First-principles data

Formula; Symmetry; Theory; Remark; Result
Al2NP; P3m1; DFT-PBEsol; doubtful; "arithmetic mean of the Voigt and Reuss shear moduli 38.85 GPa; E_VRH 104.9 GPa; C11 153.5 GPa; C12 109.5 GPa; C13 72.65 GPa; C33 240.2 GPa"
MoPb2; P6222; DFT (LDA); -; "arithmetic mean of the Voigt and Reuss shear moduli 48.54 GPa; E_VRH 127.4 GPa; C11 159.2 GPa; C12 70.91 GPa; C13 86.48 GPa; C33 233.5 GPa"
Sn3GeSi3; Cm; PET-OMAD-S (machine-learned potential); -; "arithmetic mean of the Voigt and Reuss shear moduli 26.70 GPa; E_VRH 69.54 GPa; Voigt-Reuss-Hill Poisson ratio ν_VRH 0.302; Vickers hardness HV from an empirical formula 4.032 GPa; vL (polycrystal) 4.484 km/s; isotropic aggregate VS 2.388 km/s"
Ba4TeSe3; Pm-3m; MACE-MPA-0 (machine-learned potential); -; "arithmetic mean of the Voigt and Reuss shear moduli 21.28 GPa; E_VRH 53.18 GPa; C11 78.68 GPa; C12 13.75 GPa; C44 15.93 GPa; Voigt-Reuss-Hill Poisson ratio ν_VRH 0.250"
NbTaTi2Si4; Pmmm; PET-OMAD-S (machine-learned potential); -; "arithmetic mean of the Voigt and Reuss shear moduli 58.59 GPa; E_VRH 155.5 GPa; Voigt-Reuss-Hill Poisson ratio ν_VRH 0.327; vL (polycrystal) 5.823 km/s; isotropic aggregate VS 2.950 km/s; θD from elastic constants 400.4 K"
YAl3O6; R3; MACE-MPA-0+D3(BJ) (machine-learned potential); -; "arithmetic mean of the Voigt and Reuss shear moduli 102.7 GPa; E_VRH 261.6 GPa; C11 375.0 GPa; C12 155.5 GPa; C13 98.22 GPa; C33 305.1 GPa"
MoPtNi; Imm2; PET-OMat-S (machine-learned potential); -; "arithmetic mean of the Voigt and Reuss shear moduli 103.4 GPa; E_VRH 271.9 GPa; Voigt-Reuss-Hill Poisson ratio ν_VRH 0.314; vL (polycrystal) 5.240 km/s; isotropic aggregate VS 2.727 km/s; θD from elastic constants 377.7 K"
TiPdSi; F-43m; DFT-PBEsol; -; "arithmetic mean of the Voigt and Reuss shear moduli 62.86 GPa; E_VRH 166.7 GPa; C11 211.7 GPa; C12 133.3 GPa; C44 86.26 GPa"